DFT results

PBE+D4 gives the (010) surface of BiSb3SeTe5 [Cm] (8.5 Å film) an EA of 3.98 eV. r2SCAN meta-GGA predicts that the (110) surface plane of ordered Sc0.8In0.2N [I4/mmm, No. 139] (4.5 Å film) has an EA of 2.36 eV. HSE06@PBE predicts that the (11-20) surface plane of wurtzite CdSe [P63mc, No. 186] (8.6 Å film) has an EA of 4.09 eV. In the lab, CdSe (wurtzite, P63mc) shows an electron affinity of 4.95 eV (300 K). DFT-LDA predicts that the (11-20) surface of SiGe [P3m1] (4.0 Å film, hydrogen-capped) has an EA of 3.05 eV. HSE06@PBE predicts that the (11-20) surface plane of PtK2C2 [P-3m1, No. 164] (10.2 Å film) has an EA of 1.52 eV. r2SCAN meta-GGA predicts that the (11-20) surface of GaAl2As2P [P3m1] (4.0 Å film) has an EA of 3.61 eV. DFT (PBE) gives the (11-20) surface of InGaAlP3 [P3m1] (5.9 Å film) an EA of 4.83 eV. DFT-LDA gives a sheet of HfSnS4 [C2/m] (1 layer) an EA of 6.52 eV. HSE06@PBE predicts that the (001) surface plane of LaNaO2 [I41/amd, No. 141] (8.5 Å film) has an EA of 1.05 eV. DFT-LDA predicts that the (001) surface plane of alpha-Sn [Fd-3m, No. 227] (5.0 Å film, hydrogen-capped) has an EA of 4.11 eV. DFT-LDA gives the (001) surface plane of trirutile-type Ta2MgO6 (9.2 Å film) an EA of 5.38 eV. DFT (PBE) gives a 2D form of GaScS3 [P3m1, No. 156] (1 layer) (remark: doubtful) an EA of 5.92 eV.